Calculated properties

According to r2SCAN meta-GGA, monoclinic CTaTi2 [C2/m, monoclinic] has a volume of 14.3 A^3/atom.

According to r2SCAN+rVV10, monoclinic La2Te7Y2 [C2/m, monoclinic] (spin-paired calculation) has an E_f of -1.61 eV per atom.

At the r2SCAN+U level, cubic Cu2MgMn3O8 [P4332, cubic] shows an E_f of -1.80 eV per atom.

At the r2SCAN+rVV10 level, tetragonal AgAlMn2Te4 [I-42m, tetragonal] shows a volume of 30.5 A^3/atom.

At the r2SCAN+DMFT at 600 K with a fixed double counting level, Fe3Ni3P2 [C2] shows a magnetic-ion contribution to the states at the poorer edge of the DMFT gap (0 if there is no gap or a wide band sets it) of 0.00 % and a mean persistent Fe moment (DMFT) of 1.42 μB.

At the r2SCAN meta-GGA level, orthorhombic BaFeTe3 [Cmcm, orthorhombic] shows a volume of 35.5 A^3/atom.

At the r2SCAN meta-GGA level, monoclinic GeP2Sr5 [C2, monoclinic] shows a calculated minimum direct band gap of 0.28 eV.

At the r2SCAN meta-GGA level, NaCl-type lanthanum monoxide shows a density of 7.54 g/cm³, an E_compound − E_competing phases of 13 meV atom⁻¹, an atomization energy per atom of 6.44 eV per atom and a density of states at the Fermi level of 0.52 per eV per atom.

According to r2SCAN+DMFT at 600 K with a fixed double counting, paramagnetic, tetragonal Co3Ni4V [I4/mmm, tetragonal] (double counting: fixed, bands: r2scan, kelvin: 600) has a calculated paramagnetic-phase band gap from dynamical mean-field theory of 0.0 eV, a maximum persistent local magnetic moment along one axis in the paramagnetic state (DMFT) of 0.92 μB and a max. local √⟨m_z²⟩ (DMFT) of 1.85 μB.

At the r2SCAN meta-GGA level, triclinic BCu2Nb2 [P-1, triclinic] shows an E_f of -0.30 eV per atom.

According to r2SCAN meta-GGA, the (011) surface of Mg2SiO4 [Pbam] has an E_surf of 1.19 J m-2.

According to r2SCAN meta-GGA, Ti2O [Pnnm] has a shear modulus of 131 GPa and an elastic modulus (E) of 321 GPa.

According to r2SCAN meta-GGA, hexagonal C2Ga2Mg [P-6, hexagonal] has a volume of 15.4 A^3/atom.

At the r2SCAN meta-GGA level, an orthorhombic AsSSc(001) slab [Pnma, orthorhombic] (remark: may be polar) shows an E_surf of 0.59 J m-2.

According to HSE06 hybrid DFT, monoclinic BaCu2S3Sr [P21, monoclinic] has a calculated bandgap of 1.83 eV.

At the r2SCAN+rVV10 level, monoclinic F8GeIr [P2/c, monoclinic] (remark: the magnetic order is undecided) shows a largest site-resolved magnetic moment of 0.44 μB, a magnetic polarization J of 0.00 T and an energetic preference for ferromagnetism over the lowest-lying alternative ordering of -1 meV per magnetic atom.